Computed values

crystal; space group; case; method; mean nearest-neighbor separation [Å]; minimum distance from Cu to its nearest neighbors [Å]; longest Cu–X distance (X = first-shell neighbor) [Å]
Cu3Sn; Pmmn, No. 59; +1.6% biaxial strain parallel to (001), zero out-of-plane strain; DFT-PBE; 2.667; 2.630; 3.034